First-principles data

According to r2SCAN+U, LiCuZnCrO4 in P2/m has a mass density of 5.55 g/cm3 and a signed distance to the hull of all other phases (positive above) of 69 meV per atom.
According to DFT-r2SCAN, A15 Mo3Si in Pm-3n has a mass density of 9.00 g/cm3, a signed distance to the hull of all other phases (positive above) of -63 meV per atom, a cohesive energy Ec of 5.72 eV atom⁻¹ and a N(EF) of 0.44 per eV per atom. Measurements on Mo3Si (Pm-3n) find a density of 8.9 g/cm³ (A15).
According to DFT-r2SCAN, orthorhombic SrSc2SiO6 in Pnma, No. 62 has a mass density of 3.73 g/cm3 and a cohesive energy Ec of 6.64 eV atom⁻¹.
At the DFT-r2SCAN level, monoclinic Si3B22C4 in Cm, No. 8 shows a mass density of 2.58 g/cm3, a signed distance to the hull of all other phases (positive above) of 65 meV per atom and a cohesive energy Ec of 6.27 eV atom⁻¹.
At the DFT-r2SCAN level, Ba2Si(BF4)2F6 in C2/m shows a mass density of 4.03 g/cm3, a signed distance to the hull of all other phases (positive above) of 19 meV per atom and a cohesive energy Ec of 5.38 eV atom⁻¹.
According to r2SCAN+rVV10, tetragonal InTeSe2 in P42212, No. 94 has a mass density of 5.27 g/cm3 and a cohesive energy Ec of 2.94 eV atom⁻¹.
At the DFT-r2SCAN level, trigonal LaF in P-3m1, No. 164 (ISPIN = 1) shows a mass density of 5.19 g/cm3, a cohesive energy Ec of 5.08 eV atom⁻¹ and a N(EF) of 0.394 per eV per atom.
At the r2SCAN+rVV10 level, monoclinic Bi2GeSe5 in Pm, No. 6 shows a mass density of 6.41 g/cm3, a signed distance to the hull of all other phases (positive above) of 50 meV per atom and a cohesive energy Ec of 3.17 eV atom⁻¹.
According to DFT-r2SCAN, BaBiCuF7 in Pc has a mass density of 6.30 g/cm3, a signed distance to the hull of all other phases (positive above) of 10 meV per atom and a cohesive energy Ec of 4.31 eV atom⁻¹.
According to DFT-r2SCAN, triclinic Cu3Si3B2 in P-1, No. 2 has a mass density of 4.83 g/cm3, a signed distance to the hull of all other phases (positive above) of 127 meV per atom and a cohesive energy Ec of 4.68 eV atom⁻¹.
According to r2SCAN+rVV10, hexagonal SnMoN2 in P-6m2, No. 187 has a mass density of 8.41 g/cm3, a signed distance to the hull of all other phases (positive above) of 259 meV per atom, a cohesive energy Ec of 4.88 eV atom⁻¹ and a N(EF) of 0.26 per eV per atom.
According to DFT-r2SCAN, orthorhombic GaTiN in Pmmn, No. 59 (ISPIN = 1) has a mass density of 5.68 g/cm3, a cohesive energy Ec of 5.35 eV atom⁻¹ and a N(EF) of 0.379 per eV per atom.
According to r2SCAN+rVV10, tetragonal BaCuZnGe2 in I-4m2, No. 119 has a mass density of 6.71 g/cm3, a signed distance to the hull of all other phases (positive above) of 21 meV per atom, a cohesive energy Ec of 3.64 eV atom⁻¹ and a N(EF) of 0.31 per eV per atom.
At the DFT-r2SCAN level, triclinic Ag4Cu5O10 in P-1, No. 2 shows a mass density of 6.48 g/cm3, a signed distance to the hull of all other phases (positive above) of 43 meV per atom, a cohesive energy Ec of 3.59 eV atom⁻¹ and a N(EF) of 0.32 per eV per atom.
At the r2SCAN+rVV10 level, tetragonal LiCuTe in P4/nmm, No. 129 shows a mass density of 5.81 g/cm3, a signed distance to the hull of all other phases (positive above) of 36 meV per atom and a cohesive energy Ec of 3.33 eV atom⁻¹.
According to DFT-r2SCAN, tetragonal Ca2SiO4 in P4/mmm, No. 123 has a mass density of 3.86 g/cm3, a signed distance to the hull of all other phases (positive above) of 185 meV per atom and a cohesive energy Ec of 6.03 eV atom⁻¹. As measured, Ca2SiO4 (phase not stated) has a density of 3.27 g/cm³.
At the r2SCAN+rVV10 level, triclinic WP2Se7 in P-1, No. 2 shows a mass density of 5.30 g/cm3, a signed distance to the hull of all other phases (positive above) of 55 meV per atom and a cohesive energy Ec of 3.61 eV atom⁻¹.
According to DFT-r2SCAN, hexagonal Ba2PdMoTe4 in P63/m, No. 176 has a mass density of 5.82 g/cm3, a signed distance to the hull of all other phases (positive above) of 179 meV per atom, a cohesive energy Ec of 3.91 eV atom⁻¹ and a N(EF) of 0.30 per eV per atom.
At the r2SCAN+rVV10 level, orthorhombic GaGeSb in Imma, No. 74 shows a mass density of 5.44 g/cm3, a signed distance to the hull of all other phases (positive above) of 153 meV per atom, a cohesive energy Ec of 3.28 eV atom⁻¹ and a N(EF) of 0.13 per eV per atom.
According to DFT-r2SCAN, tetragonal ScFeC2 in P4/nmm, No. 129 has a mass density of 5.01 g/cm3, a signed distance to the hull of all other phases (positive above) of 38 meV per atom, a cohesive energy Ec of 6.27 eV atom⁻¹ and a N(EF) of 0.27 per eV per atom.
At the DFT-r2SCAN level, orthorhombic Y2Si5 in Cmcm, No. 63 (ISPIN = 1) shows a mass density of 3.77 g/cm3, a cohesive energy Ec of 5.01 eV atom⁻¹ and a N(EF) of 0.259 per eV per atom.
At the r2SCAN+rVV10 level, monoclinic Cu2AuSe2 in P21/c, No. 14 shows a mass density of 8.55 g/cm3, a cohesive energy Ec of 3.52 eV atom⁻¹ and a N(EF) of 0.60 per eV per atom.
At the r2SCAN+rVV10 level, Cd3SnP2S2 in P3m1 shows a mass density of 4.65 g/cm3, a signed distance to the hull of all other phases (positive above) of 202 meV per atom, a cohesive energy Ec of 2.86 eV atom⁻¹ and a N(EF) of 0.36 per eV per atom.
At the r2SCAN+rVV10 level, orthorhombic HfRu2Te6 in Pnnm, No. 58 shows a mass density of 8.42 g/cm3, a signed distance to the hull of all other phases (positive above) of 153 meV per atom, a cohesive energy Ec of 4.35 eV atom⁻¹ and a N(EF) of 0.20 per eV per atom.